Computed values

the gas-phase dissociative electron attachment e⁻ + Ni(OH)(hfac) → Ni(hfac) + OH⁻, hfac: hexafluoroacetylacetonato | r2SCAN-D4//ωB97X-D3(BJ) (remark: not checked against measurements) | thermodynamic threshold energy at 0 K: 1.93 eV
free-standing (011) slab of monoclinic (P21/c) Hf0.5Zr0.5O2 with 8 cation layers, interleaved Hf and Zr planes, top and bottom surfaces each with 1 HCl adsorbed per 38 Å² cell | r2SCAN+rVV10 (remark: not checked against measurements) | surface formation energy (mean of both faces, relative to the crystal and free HCl at 0 K): 0.67 J m-2 | formation energy relative to monoclinic P21/c bulk and gas-phase HCl at 0 K: 195.5 meV per cation | binding energy per adsorbed HCl relative to the pristine film (negative for favorable binding): -2.866 eV
trimolybdenum silicide [Pm-3n], Cr3Si prototype, [100] tensile loading, all other stresses zero | r2SCAN meta-GGA (remark: past the first instability in r2SCAN) | σ_true at 35% tensile strain: 39.7 GPa | σ_true at 37.5% tensile strain: 39.1 GPa
reaction Ni(CH2CHCH2)(Cp)* → Ni(CH2CHCH)(Cp)* + H* on Al/Ni-terminated NiAl(110) precovered with 22.4 Ni per nm², simulation cell of 0.94 nm² in the surface plane | r2SCAN+rVV10//rev-vdW-DF2 (remark: the same calculation in rev-vdW-DF2 missed its lab check on clean surfaces' barriers; the surface itself rearranges; may include the slab's own magnetism; the layer rearranges into a higher form than its reference, and a lower one may exist; the clean surface was searched harder than the layer; only an estimate, as no saddle converged; it binds differently on the clean surface) | transition-state energy relative to that on the clean surface, both referenced to the gas phase: -3.11 eV
In-Ga-O in the amorphous phase (In:Ga at. ratio 1:1), O atom (bonded to 2 In and 1 Ga; 3.12 Å from the defect) at an O vacancy (charge +2; the missing O was bonded to 1 In and 2 Ga; nearest metals Ga at 2.1 Å, In at 2.3 Å, Ga at 2.4 Å, Ga at 3.0 Å and In at 3.5 Å) | r2SCAN meta-GGA (remark: not checked against measurements; a learned potential made the glass; without the cell's charged background, about 0.2 eV higher per unit of positive charge; with the core hole its sign may differ) | ΔEB(O 1s, initial state) with respect to the pristine-film O average: -0.34 eV | defect-induced initial-state shift in the O 1s binding energy of the same atom: 0.10 eV
alpha-quartz silicon dioxide [P3221], Si-site Cd, charge +2, spin 2, about C2 symmetry, nucleus: O with 2 Si at 1.59 to 1.64 Å, 2.48 Å from the atom with the most spin, mean of 2 alike | DD-PBE0 on HSE06 geometries (remark: a lower, rearranged state exists; the ground state is unsure) | ¹⁷O hyperfine coupling (Axx + Ayy + Azz)/3: -0.89 MHz | ¹⁷O anisotropic HFCC A_aniso (A∥ = A_iso + 2A_aniso): -2.30 MHz | nuclear quadrupole coupling constant of ¹⁷O: -5.21 MHz | spin density integrated over the atom's Voronoi cell: 0.044 electrons
gaseous TaF5(PH3), name: pentafluoro(phosphine)tantalum | binary-encounter-Bethe (BEB) theory on G0W0 levels//ωB97X-D3(BJ) (remark: not checked against measurements) | electron-impact total ionization cross section (TICS) at 200 eV: 12.2 Å² | electron-impact total ionization cross section (TICS) at 500 eV: 7.87 Å² | electron-impact total ionization cross section (TICS) at 1000 eV: 4.96 Å²
clean Mo(110) surface, band of the antisymmetric Si-C stretch of CH3 bonded to Mo and Si (one mode per cell) at the reacting site before the step Cl* + SiMe3* → SiMe3Cl (earlier: SiMe3Cl dissociates at its bond to Cl), lateral cell size 1.1 nm² | DFT (PBEsol) (remark: such values missed their lab check in r2SCAN+rVV10) | harmonic frequency ω: 637 cm⁻¹
bare Ti(0001) surface, ordered monolayer of the amine C10H6F17N (R-NH2 → RNH2*, R = 1H,1H,2H,2H-perfluorodecyl), grafting density 2.25 molecules/nm², 1 per simulation cell | rev-vdW-DF2 (remark: not checked against measurements; r2SCAN+rVV10's magnetism here may be an artefact) | surface work function prior to functionalisation: 4.57 eV
rutile SnO2(110) hydroxylated to 4.7 terminal OH and 4.7 bridging OH per nm², surface O atom (bonded to 2 Sn; accepting an H bond from N, accepting an H bond from O; 0.7 Å below the adsorbate-free surface's top heavy atom) beside the adsorbed product of the step (O)2Sn(NMe2)2* + H2O → (O)2Sn(NMe2)(OH)* + HNMe2 (earlier: Sn(NMe2)4 binds at O-H and loses NMe2 as HNMe2, then the grafted group loses NMe2 as HNMe2 to another O-H), adsorption density 0.78 nm⁻² | r2SCAN+rVV10 (remark: one NMe2 had taken a further hydrogen beforehand, which the equation doesn't show; the product may have lower forms) | shortest O–Sn bond: 2.01 Å | d_max(O–Sn): 2.05 Å | r(H···A) as hydrogen-bond acceptor from O–H: 1.76 Å | r(H···A) as hydrogen-bond acceptor from N–H: 1.73 Å
germanium (100) surface in the 2×1 reconstruction with one hydrogen atom at each end of every dimer, etch step (*Ge)2(*GeH)Ge(NH2) + HF(g) → (*Ge)2GeF(NH2) + *GeH2 (HF breaking the Ge-Ge dimer bond), periodic slab with a lateral area of 1.28 nm² | transition-state theory on HSE06-D3(BJ)//r2SCAN+rVV10 with a ωB97M-V cluster correction (remark: r2SCAN+rVV10 missed its lab check on barriers; a higher saddle may lie on the way) | log10 of the elementary-step rate per free surface site in s⁻¹ from the gas at p = 1 Torr and T = 250 °C: -5.6 | log10 of the elementary-step rate per free surface site in s⁻¹ from the gas at p = 1 Torr and T = 600 °C: -1.9 | base-10 logarithm of the first-order rate constant in s⁻¹ for reaction of the adsorbed reactant at 25 °C: -12.7 | base-10 logarithm of the first-order rate constant in s⁻¹ for reaction of the adsorbed reactant at 250 °C: -1.5 | base-10 logarithm of the first-order rate constant in s⁻¹ for reaction of the adsorbed reactant at 600 °C: 4.6
wurtzite gallium(III) nitride, B–Mn defect pair (B_Ga–Mn_Ga), ground-state configuration in each charge state | HSE06 hybrid DFT (remark: not checked against measurements) | change in defect formation energy at -1.5% volumetric strain under hydrostatic deformation, charge state +1, Fermi level at the VBM: -265 meV | change in defect formation energy at +1.5% volumetric strain under hydrostatic deformation, charge state +1, Fermi level at the VBM: 253 meV | ΔE_form (-2% biaxial strain, (001) plane, q = +1, EF at VBM): -414 meV | ΔE_form (+2% biaxial strain, (001) plane, q = +1, EF at VBM): 488 meV | E_form(ε = -1%) − E_form(ε = 0), uniaxial σ ∥ [100], q = +1, EF = EV, lowest-energy orientation: -64 meV | E_form(ε = +1%) − E_form(ε = 0), uniaxial σ ∥ [100], q = +1, EF = EV, lowest-energy orientation: 56 meV